Computed values

[DFT-HSE06] HgGa₂SeS₃ [P2, No. 3]: calculated band gap = 2.3 eV
[DFT-HSE06] lithium selenate [Fddd, No. 70]: calculated band gap = 5.9 eV